Within r2SCAN shifted to the HSE06 gap, Ba6SrZr(BO3)6 [R-3] is found to have an onset of direct absorption at 1 per μm of 5.93 eV, a calculated onset above band gap of 0.05 eV, an onset of direct absorption at 10 per μm of 6.06 eV, a direct absorption at 589 nm of 0.00 per μm and an efficiency of an ideal solar cell 0.5 μm thick by direct absorption of 0.0 %.